compound; system; theory; remark; 300 °C reverse rate constant per site at unit coverages, log10(k/s⁻¹)
the reaction cyclo[C(CCH2)CCHCHCH]* → cyclo[CCCHCHCH]* + CH2C* on Co/Si-terminated CoSi2(110); -; harmonic transition-state theory on rev-vdW-DF2; "this method missed its lab check on barriers; the surface itself rearranges; the barrier may be too low, as DFT didn't follow the whole path"; 2.8
reaction Co(tmeda)Cl2* + Si(CH3)3* → Co(tmeda)Cl* + SiCl(CH3)3* on Co(0001); tmeda: tetramethylethylenediamine; harmonic transition-state theory on r2SCAN+rVV10//rev-vdW-DF2; "the same calculation in rev-vdW-DF2 missed its lab check on barriers; a pose with a barely broken bond is lower; the barrier may be far too high, as the path may not begin at the reactant's lowest pose; the path may not begin at the reactant's pose; only an estimate, as no saddle converged"; 2.7
the reaction NH3* + F* → NH2* + HF* on Rh(100); -; harmonic transition-state theory on optB88-vdW//rev-vdW-DF2; the same calculation in rev-vdW-DF2 missed its lab check on barriers; 8.6
reaction Ru(C6H6)(chd)* + O* → Ru(cyclo[CCHCHCHCHCH])(chd)* + OH* on Ru(10-11); chd: 1,3-cyclohexadiene; harmonic transition-state theory on r2SCAN+rVV10//rev-vdW-DF2; "the same calculation in rev-vdW-DF2 missed its lab check on barriers; an adsorbate's ring lies on the surface, and has nearly left its metal"; -23.0